Calculated properties

AlCl3 on hydroxylated wurtzite-phase ZnO(0001) carrying 5.6 μ-OH groups per nm² (molecularly adsorbed at 0.92 per nm²) was studied in r²SCAN+rVV10 (remark: partly dissociated, with a bond stretched by over 18%; the slab has an unscreened polarization field; at best metastable, as a reacted form is lower in r2SCAN+rVV10; a bond of the surface opens), where its net Bader charge of the adsorbate equals 0.16 e and its VL shift upon adsorption equals 2.37 eV. Within rev-vdW-DF2, MoO(NH2) on Mo/N-terminated β-Mo2N(001) is found to have a net Bader charge of the adsorbate of -0.64 e, a change in work function due to adsorption of one adsorbate per 1.08 nm² of -0.23 eV and a highest adsorbate normal-mode frequency (harmonic approximation) of 3408 cm-1. atomic Br adsorbed on clean Mo(110) (0.89 adsorbates per nm²) was studied in r²SCAN+rVV10, where its net Bader charge of the adsorbate equals -0.56 e, its change in surface work function due to the adsorbate equals -0.12 eV and its adsorbate spin magnetic moment from Hirshfeld partitioning (absolute value) equals 0.00 μB. Ti(HBr)(NH2)Br2 adsorbed on N/Ti-terminated TiN(100) was studied in rev-vdW-DF2, where its net Bader charge of the adsorbate equals -0.35 e, its change in work function due to adsorption of one adsorbate per 1.07 nm² equals 0.35 eV and its highest adsorbate normal-mode frequency (harmonic approximation) equals 3423 cm-1. (benzene)(1,3-cyclohexadiene)ruthenium adsorbed on Si(100)-(2×1), with one H on each dimer atom (molecularly adsorbed at 0.85 per nm²) was studied in r²SCAN+rVV10, where its net Bader charge of the adsorbate equals 0.00 e and its VL shift upon adsorption equals -0.21 eV. Within r²SCAN+rVV10, NO over Ir(111) partly covered by a (2×2) O adlayer of one-quarter monolayer in fcc threefold hollows (molecularly adsorbed at 0.98 per nm²) is found to have a net Bader charge of the adsorbate of -0.16 e, a change in surface work function due to the adsorbate of -0.26 eV and an adsorbate spin magnetic moment from Hirshfeld partitioning (absolute value) of 0.00 μB. Within rev-vdW-DF2, atomic N adsorbed on Rh(111) precovered with 13.9 F per nm² (1.01 nm² cell) is found to have a net Bader charge of the adsorbate of -0.52 e, a ΔΦ (after minus before adsorption) of -0.14 eV and a highest adsorbate normal-mode frequency (harmonic approximation) of 557 cm-1. H2S adsorbed on a free sheet of graphene (coverage 0.77 per nm², intact) was studied in r²SCAN+rVV10, where its net Bader charge of the adsorbate equals 0.00 e and its change in surface work function due to the adsorbate equals -0.08 eV.